DFT results

## SrVMn2O7 in Pmmn
PBE+U results
largest atomic spin magnetic moment: 2.880 μB

## CMnV in I4̄m2, #119
GGA-PBE results
remark: doubtful: it includes the strain energy of another functional's geometry
ΔEf: -0.19 eV atom⁻¹